r2SCAN predicts that an O atom (bonded to 3 In and 1 Zn; 2.93 Å from the defect) at interstitial H (charge +1; as a hydroxyl; nearest metals In at 2.4 Å, In at 2.6 Å, Zn at 2.8 Å, In at 2.8 Å and In at 2.8 Å) in amorphous ternary oxide containing indium and zinc in a mole ratio of 5 to 1 (remark: not checked against measurements; a learned potential made the glass; without the cell's charged background, about 0.2 eV higher per unit of positive charge; with the core hole its sign may differ) has an initial-state O 1s core-level binding energy shift relative to the O average in the defect-free film of 0.15 eV and an initial-state O 1s core-level shift (CLS) from the same atom's binding energy in the pristine structure of 0.06 eV.
r2SCAN gives an O atom (bonded to 2 Ga and 1 Zn; 2.88 Å from the defect) at interstitial H (charge -1; as H on metal; nearest metals In at 1.8 Å, Zn at 1.9 Å, Ga at 2.3 Å, In at 2.6 Å and In at 3.5 Å) in a-InGaZnO (In:Ga:Zn = 2:3:1) (remark: not checked against measurements; a learned potential made the glass; usually not the lowest form at this charge; includes a lasting rearrangement of the glass; without the cell's charged background, about 0.2 eV higher per unit of positive charge; with the core hole its sign may differ) an initial-state O 1s core-level binding energy shift relative to the O average in the defect-free film of 0.28 eV and an initial-state O 1s core-level shift (CLS) from the same atom's binding energy in the pristine structure of 0.18 eV.
r2SCAN predicts that an O atom (bonded to 2 In and 2 Zn; 3.53 Å from the defect) at interstitial H (charge +1; as a hydroxyl; nearest metals Zn at 2.3 Å, Zn at 2.4 Å, Zn at 2.5 Å, Zn at 2.8 Å and In at 3.3 Å) in amorphous ternary oxide containing indium and zinc in a mole ratio of 1 to 3 (remark: not checked against measurements; a learned potential made the glass; includes a lasting rearrangement of the glass; without the cell's charged background, about 0.2 eV higher per unit of positive charge; with the core hole its sign may differ) has an initial-state O 1s core-level binding energy shift relative to the O average in the defect-free film of 0.01 eV and an initial-state O 1s core-level shift (CLS) from the same atom's binding energy in the pristine structure of 0.10 eV.
r2SCAN predicts that an O atom (bonded to 3 Ga and 1 Zn; 3.37 Å from the defect) at an O vacancy holding one H (charge +1; as H on metal; the missing O was bonded to 2 Ga and 2 Zn; nearest metals Ga at 1.8 Å, Ga at 2.1 Å, Zn at 2.4 Å, Zn at 2.4 Å and Zn at 3.5 Å) in amorphous ternary oxide containing gallium and zinc in a mole ratio of 1 to 1 (remark: not checked against measurements; a learned potential made the glass; without the cell's charged background, about 0.2 eV higher per unit of positive charge; with the core hole its sign may differ) has an initial-state O 1s core-level binding energy shift relative to the O average in the defect-free film of 0.48 eV and an initial-state O 1s core-level shift (CLS) from the same atom's binding energy in the pristine structure of 0.21 eV.
r2SCAN gives an O atom (neighbours Ga at 1.87 Å (which has 5 O), Ga at 1.97 Å (4 O), In at 2.03 Å (6 O); 3.56 Å from the defect) at an O vacancy (charge 0; the missing O was bonded to 4 Ga; nearest metals Ga at 1.9 Å, Ga at 1.9 Å, Ga at 2.4 Å, Ga at 2.8 Å and Ga at 3.1 Å) in amorphous ternary oxide containing indium and gallium in a mole ratio of 1 to 5 (remark: not checked against measurements; a learned potential made the glass; includes a lasting rearrangement of the glass; with the core hole its sign may differ) an initial-state O 1s core-level binding energy shift relative to the O average in the defect-free film of -0.67 eV and an initial-state O 1s core-level shift (CLS) from the same atom's binding energy in the pristine structure of -0.80 eV.
r2SCAN gives an O atom (bonded to 1 In and 3 Zn; 3.10 Å from the defect) at an O vacancy holding two H (charge 0; as two H on metals; the missing O was bonded to 1 In and 2 Zn; nearest metals Zn at 2.0 Å, In at 2.0 Å, Zn at 2.3 Å, In at 3.2 Å and Ga at 3.5 Å) in amorphous In-Ga-Zn oxide (In:Ga:Zn = 3:1:2) (remark: not checked against measurements; a learned potential made the glass; with the core hole its sign may differ) an initial-state O 1s core-level binding energy shift relative to the O average in the defect-free film of -0.32 eV and an initial-state O 1s core-level shift (CLS) from the same atom's binding energy in the pristine structure of 0.21 eV.
r2SCAN predicts that an O atom (bonded to 2 In and 1 Ga; 3.40 Å from the defect) at an O vacancy (charge 0; the missing O was bonded to 2 In and 2 Ga; nearest metals In at 1.8 Å, Ga at 2.1 Å, Ga at 2.1 Å, In at 2.6 Å and Ga at 3.3 Å) in amorphous In-Ga oxide (In:Ga = 1:2) (remark: not checked against measurements; a learned potential made the glass; with the core hole its sign may differ) has an initial-state O 1s core-level binding energy shift relative to the O average in the defect-free film of 0.02 eV and an initial-state O 1s core-level shift (CLS) from the same atom's binding energy in the pristine structure of 0.23 eV.
r2SCAN predicts that an O atom (bonded to 1 In and 2 Ga; 2.73 Å from the defect) at an O vacancy with one H 3.1 Å away (charge -1; as H on metal; the missing O was bonded to 3 Ga; the metals nearest to the vacant site are Ga at 1.6 Å, Ga at 2.3 Å, Ga at 2.6 Å, Ga at 3.0 Å and Zn at 3.2 Å) in a-InGaZnO (In:Ga:Zn = 1:4:1) (remark: not checked against measurements; a learned potential made the glass; it may ionize in a larger cell; metals trap two of the electrons, and in HSE06 such forms are almost never as stable as charge +1; includes a lasting rearrangement of the glass; without the cell's charged background, about 0.2 eV higher per unit of positive charge; with the core hole its sign may differ) has an initial-state O 1s core-level binding energy shift relative to the O average in the defect-free film of 0.07 eV and an initial-state O 1s core-level shift (CLS) from the same atom's binding energy in the pristine structure of 0.17 eV.
r2SCAN predicts that an O atom (bonded to 1 Ga and 3 Zn; 2.94 Å from the defect) at an O vacancy with one H 2.1 Å away (charge -1; as H on metal; the missing O was bonded to 1 Ga and 2 Zn; the metals nearest to the vacant site are Ga at 1.5 Å, Zn at 1.6 Å, Zn at 1.9 Å, Ga at 3.3 Å and Zn at 3.4 Å) in a-InGaZnO (In:Ga:Zn = 1:1:4) (remark: not checked against measurements; a learned potential made the glass; it may ionize in a larger cell; metals trap two of the electrons, and in HSE06 such forms are almost never as stable as charge +1; without the cell's charged background, about 0.2 eV higher per unit of positive charge; with the core hole its sign may differ) has an initial-state O 1s core-level binding energy shift relative to the O average in the defect-free film of 0.28 eV and an initial-state O 1s core-level shift (CLS) from the same atom's binding energy in the pristine structure of 0.02 eV.
r2SCAN gives an O atom (bonded to 2 In and 2 Ga; 3.21 Å from the defect) at an O vacancy (charge 0; the missing O was bonded to 1 In and 3 Zn; nearest metals In at 1.4 Å, Zn at 1.9 Å, Zn at 2.0 Å, Zn at 2.2 Å and Zn at 3.2 Å) in a-InGaZnO (In:Ga:Zn = 2:1:3) (remark: not checked against measurements; a learned potential made the glass; with the core hole its sign may differ) an initial-state O 1s core-level binding energy shift relative to the O average in the defect-free film of 0.60 eV and an initial-state O 1s core-level shift (CLS) from the same atom's binding energy in the pristine structure of -0.06 eV.
r2SCAN predicts that an O atom (of a hydroxyl; neighbours In at 2.11 Å (which has 6 O), In at 2.29 Å (6 O), In at 2.38 Å (6 O); H at 0.980 Å; 0.98 Å from the defect) at interstitial H (charge +1; as a hydroxyl; nearest metals In at 2.4 Å, In at 2.6 Å, In at 2.7 Å, Ga at 2.8 Å and Ga at 2.8 Å) in a-InGaZnO (In:Ga:Zn = 4:1:1) (remark: not checked against measurements; a learned potential made the glass; includes a lasting rearrangement of the glass; without the cell's charged background, about 0.2 eV higher per unit of positive charge; with the core hole its sign may differ) has an initial-state O 1s core-level binding energy shift relative to the O average in the defect-free film of 0.40 eV and an initial-state O 1s core-level shift (CLS) from the same atom's binding energy in the pristine structure of 1.18 eV.
r2SCAN predicts that an O atom (neighbours In at 2.15 Å (which has 5 O), In at 2.21 Å (5 O), In at 2.22 Å (5 O), In at 2.38 Å (6 O); 2.33 Å from the defect) at an O vacancy (charge 0; the missing O was bonded to 2 In and 1 Ga; nearest metals Ga at 1.6 Å, In at 2.0 Å, In at 2.6 Å, In at 3.1 Å and In at 3.4 Å) in amorphous In-Ga oxide (In:Ga = 2:1) (remark: not checked against measurements; a learned potential made the glass; with the core hole its sign may differ) has an initial-state O 1s core-level binding energy shift relative to the O average in the defect-free film of 0.73 eV and an initial-state O 1s core-level shift (CLS) from the same atom's binding energy in the pristine structure of 0.52 eV.